formula & space group & system & method & result \\
\hline
BiTeF & No. 156 & uniaxial [11$\bar{2}$0] strain of -0.8% & r2SCAN+D3(BJ) & lowest optical phonon frequency at Γ (imaginary shown as negative) 75.25 cm-1 \\
Ca$_2$NBr & No. 166 & - & r²SCAN & lowest optical phonon frequency at Γ (imaginary shown as negative) 99.22 cm-1; κ$_l$,avg (300 K) 5.518 W/m·K; in-plane (⊥ c) lattice thermal conductivity at room temperature 6.466 W/m·K; lattice thermal conductivity parallel to c (300 K) 3.623 W/m·K; isotropic average of the lattice thermal conductivity tensor at room temperature in the absence of isotopic disorder 5.604 W/m·K \\